{"compound": "Rb2MnNp2Te6", "space_group": "C2/m", "method": "r2SCAN+rVV10", "mean Bader charge (Rb) [e]": 0.79, "mean Bader charge (Mn) [e]": 1.03, "mean Bader charge (Np) [e]": 1.66, "mean Bader charge (Te) [e]": -0.99}
{"compound": "Lu6SeO12", "space_group": "R-3", "method": "r2SCAN", "field gradient Vzz (Lu) [×10²¹ V/m²]": -33.1, "field gradient's asymmetry (Lu)": 0.29, "quadrupole coupling size (Lu) [MHz]": 2794, "highest NQR line (Lu) [MHz]": 594, "field gradient Vzz (Se) [×10²¹ V/m²]": -0.054, "field gradient's asymmetry (Se)": 0.00}
{"compound": "Ra2AcRuO6", "space_group": "C2/m", "method": "r2SCAN", "energy above hull [meV/atom]": 0.0, "cohesive energy [eV/atom]": 5.53, "density [g/cm³]": 8.65, "formation energy with spin-orbit coupling [eV/atom]": -2.548}
{"compound": "CsRbGeCl4", "space_group": "I4mm", "method": "HSE06", "calculated band gap [eV]": 2.15}
{"compound": "Cr2Pd9Pt", "space_group": "P4/mmm", "method": "r2SCAN", "net magnetic moment [μB per atom]": 0.00}
{"compound": "Fe3Co2Pt3", "space_group": "Immm", "method": "r2SCAN", "states at Fermi level with spin-orbit coupling [per eV per atom]": 0.68, "cohesive energy with spin-orbit coupling [eV/atom]": 5.02}
{"compound": "SrMg5Ge2", "space_group": "Immm", "method": "r2SCAN", "states at the Fermi level per eV per atom of its element (Sr 4d)": 0.39, "states at the Fermi level per eV per atom of its element (Ge 4s)": 0.036, "states at the Fermi level per eV per atom of its element (Ge 4p)": 0.33}
{"compound": "NiIrSi2", "space_group": "Pmm2", "method": "r2SCAN", "mean interband ε2 from 800 to 2500 nm": 14}
{"compound": "ScAu8Ga2", "space_group": "C2/m", "method": "r2SCAN", "field gradient Vzz (Sc) [×10²¹ V/m²]": -0.52, "field gradient's asymmetry (Sc)": 0.26, "quadrupole coupling size (Sc) [MHz]": 2.74, "highest NQR line (Sc) [MHz]": 0.584, "field gradient Vzz (Ga) [×10²¹ V/m²]": 5.45, "field gradient's asymmetry (Ga)": 0.57}
{"compound": "Rb3NaV2O7", "space_group": "C2/m", "method": "r2SCAN", "mean electron effective mass [electron masses]": 9.40}
{"compound": "Sc3ZnIn", "space_group": "Cmcm", "method": "r2SCAN", "elastic constant (C11) [GPa]": 139, "elastic constant (C12) [GPa]": 59.0, "elastic constant (C13) [GPa]": 15.6, "elastic constant (C22) [GPa]": 96.6, "elastic constant (C23) [GPa]": 58.8, "elastic constant (C33) [GPa]": 140}
{"compound": "NaTlFeCl5", "space_group": "C2/c", "method": "r2SCAN+U+rVV10", "net magnetic moment [μB per atom]": 0.00}